Calculated properties

crystal	space group	case	theory	D(E) averaged from about 0.2 eV below to about 0.2 eV above E_F [states/eV per atom]
tetragonal Li₂Sn₅(100) surface	P4/mbm	film 10.2 angstroms in thickness	RPBE+D3	0.432
rhombohedral GeHgSb₂(112̄0) surface	R3m	film 6.7 angstroms in thickness	r2SCAN meta-GGA	0.389